Simulation summary

Within DD-RSH-CAM, Li on Ca's site in Ca4GeN4 in P21/c (site 4e at 0.42 0.24 0.46) (remark: further charges may be stable) is found to have a (+3/-1) charge transition level above the VBM of 1.19 eV and a (+3/-1) charge transition level below the CBM of 1.71 eV.
Within r2SCAN with HSE06 band edges, the point defect N_{O} in Lu2WO6 in P212121, #19 (site 4a: 0.18 0.64 0.82) (remark: further charges may be stable) is found to have a (+3/+2) charge transition level above the VBM of 1.12 eV, a (+3/+2) charge transition level below the CBM of 3.85 eV, a (+2/+1) charge transition level above the VBM of 1.73 eV, a (+2/+1) charge transition level below the CBM of 3.24 eV, a (+1/0) charge transition level above the VBM of 1.78 eV and a (+1/0) charge transition level below the CBM of 3.18 eV.
The point defect N_{O} in Ba4Nb2TeO12 in R3m, #160 (Wyckoff site 9b, x = 0.17, y = 0.83, z = 0.33) was studied in DD-RSH-CAM, where its (0/-1) charge transition level above the VBM equals 2.54 eV and its (0/-1) charge transition level below the CBM equals 3.12 eV.
Within PBE0, the Al_{La}–Sr_{La} center in A-type La2O3 (remark: the host may rearrange around Al_La–Sr_La(+1)) is found to have a (+1/0) charge transition level above the VBM of 1.08 eV.